PBEsol on HSE06 geometries run on o-hafnium oxide (Pca21), aluminum-fluorine pair (Al_Hf–F_O), charge +1, spin 1/2, on the O site with 3 Hf at a mean 2.10 Å, about C1 symmetry, nucleus: Al with 5 O at 1.88 to 1.98 Å, part of the defect, 1.89 Å from the atom with the most spin (remark: a lower, rearranged state exists; the electron may be partly the host's own; the isotropic part lacks core polarization) finished: ²⁷Al isotropic hyperfine coupling constant = -27.5 MHz, ²⁷Al dipolar hyperfine coupling b (A_∥ = a_iso + 2b) = 0.69 MHz
r²SCAN run on amorphous In-Ga oxide (In:Ga = 1:2), H atom (of a hydroxyl; nearest O at 0.999 and 1.55 Å; its O has Ga at 1.86 Å (which has 4 O), Ga at 1.90 Å (4 O)) at interstitial H (charge -1; as a hydroxyl; nearest metals Ga at 2.4 Å, Ga at 2.5 Å, Ga at 2.5 Å, In at 2.9 Å and Ga at 3.2 Å) (remark: such values missed their lab check, which had only other elements; a learned potential made the glass; metals trap two of the electrons, and in HSE06 such forms are almost never as stable as charge +1) finished: ²H quadrupole coupling constant C_Q = 0.192 MHz, asymmetry parameter of the nuclear quadrupole interaction = 0.05
HSE06 on r²SCAN geometries run on Mg-substituted 4H-SiC (P63mc, dopant concentration 7.6×10²⁰ cm⁻³, 1.56% of C positions), periodic array of neutral dopants, site beside 4 Si (hexagonal), at the undoped r2SCAN lattice, site symmetry m, no spin-orbit coupling (remark: not checked against measurements; another form is close in energy, and other methods may prefer it) finished: shift on doping of the fourth-lowest level into which the conduction band edge splits (minority spin) = 0.659 eV, spectral weight of the fourth-lowest level into which the conduction band edge splits (minority spin) = 7 %
HSE06 ΔSCF on r²SCAN+rVV10 geometries run on clean (-111) face of ZrO2 in the monoclinic phase, surface Zr atom (bonded to 6 O, and to Cl of the adsorbate; 1.1 Å below the adsorbate-free surface's top heavy atom; one of 2 alike) beside intact adsorbed AlCl3, coverage 0.75 per nm² (remark: its lab check passed, but had no case like this; at best metastable, as a reacted form is lower; less sure for a transition metal in a compound) finished: Zr 3d5/2 BE shift from the substrate signal = 0.16 eV
ωB97M-V/SMD//B3LYP-D4 run on the aqueous cleavage of the Si-Si bond of SiF3-SiH2SiH3 (a cluster model of silicon) by HF, 3 further explicit waters, etchant at 1 mol/L, associative path (remark: this method missed its lab check) finished: ΔE_el(separated reactants → reactant complex) = -27.3 kJ/mol, electronic energy of the first transition state (Si–F bond formation with 2 hydrogen transfers) with respect to the isolated reactants = -25.3 kJ/mol, relative electronic energy of the adduct intermediate (separated reactants set to zero) = -57.2 kJ/mol, electronic energy of the second transition state relative to the separated reactants, Si-Si breaks and H transfer = 46.6 kJ/mol, relative electronic energy of the product complex (separated reactants set to zero) = -163.1 kJ/mol
r²SCAN run on amorphous 2:1:3 indium-gallium-zinc oxide, Zn atom (with a share of the trapped electrons; neighbours O at 1.96, 1.96 and 1.97 Å; H at 1.61 Å; nearest metal Zn at 2.83 Å; 1.61 Å from the defect) at an O vacancy holding one H (charge -1; as H on metal; the missing O was bonded to 2 In and 2 Zn; nearest metals Zn at 1.5 Å, In at 1.7 Å, Zn at 2.1 Å, In at 2.5 Å and In at 3.5 Å) (remark: a learned potential made the glass; it may ionize in a larger cell; metals trap two of the electrons, and in HSE06 such forms are almost never as stable as charge +1) finished: gain ΔN_s in sphere-integrated s-state occupation, referenced to the same atom in the defect-free system = 0.05
r²SCAN+rVV10 run on surface-hydroxylated (0001) α-Al2O3 (areal density of bridging OH = 15.3 nm⁻²), Si atom (in a molecule with no bond to the surface; bonded to N and 3 C; one of 2 alike) of intact adsorbed SiMe3(NHSiMe3), coverage 0.73 per nm² finished: d(Si–N) = 1.74 angstrom, shortest Si–C bond length = 1.87 angstrom, longest Si-C bond distance = 1.88 angstrom, height h above the top non-H atom of the adsorbate-free slab = 3.7 angstrom
r²SCAN+rVV10 run on a 4-atom Ti cluster on Rh(111), unreacted with the surface (remark: this method missed its lab check; the slab's magnetism may be an artefact) finished: E_upright/heaped − E_flat = 3.44 eV
rev-vdW-DF2 run on solid Ba(thd)2(thf)4, molecular crystal, space group C2/c, 2 formula units per primitive cell finished: average Ba–O bond length = 2.751 angstrom, min. intermol. C-H dist. = 2.79 angstrom, shortest intermolecular H···H distance = 2.29 angstrom, shortest intermolecular C···C distance = 3.58 angstrom
LDA run on antipolar orthorhombic (Pbca) Hf0.5Zr0.5O2 with Zn on 3.12% of the cation sites and W on 3.12% of the cation sites, stress-free, one quasi-random Hf15Zr15ZnWO64 cell (remark: not checked against measurements) finished: energy referenced to the polar Pca21 structure = -15.8 meV per formula unit
harmonic transition-state theory on rev-vdW-DF2 run on loss of one H atom from adsorbed CH3OH to the Mo(321) surface, leaving CH2OH* and H*, at a CO precoverage of 9.0 per nm², 1.11 nm² cell (remark: this method missed its lab check on clean surfaces' barriers; the layer has a lower arrangement that the search missed; the search may have missed a lower arrangement of the layer; any barrier to entering the layer is left out) finished: log10 of the reactive sticking coefficient at 300 °C, neglecting site blocking by the layer = -4.2
LDA on r²SCAN+rVV10 geometries run on shorted PbZr0.5Ti0.5O3-based FeCAP (P4mm phase, (001) orientation) with Pd(001) electrodes, 16 cation planes thick, ending in (Zr,Ti)O2 below and PbO above, ordered alloy, fcc Pd strained to fit the film, single domain (remark: not checked against measurements; sensitive to the k-mesh; sensitive to spin; an interface reacted) finished: shift in the average of the top and bottom electron barriers on switching the polarization from down to up = 0.69 eV